[HSE06+D3] Ga2In4SSe5 [P3m1, trigonal], [1-100] axis strained uniaxially by +1.2%: calculated minimum direct energy gap = 1.246 eV, hole effective mass (harmonic mean over directions) = 0.313 m₀, E_strain = 0.517 meV/atom, σ_uniaxial (tensile > 0) = 0.757 GPa
[SevenNet-0 (machine-learned potential)] HInO3Se [P-1, triclinic]: GH = 19.56 GPa, modulus of elasticity (Hill average) = 48.86 GPa, ν_VRH = 0.249, longitudinal sound speed in the polycrystalline material = 3.554 km s⁻¹, aggregate shear-wave velocity VS = 2.054 km s⁻¹, θD from the mean sound velocity = 278.4 K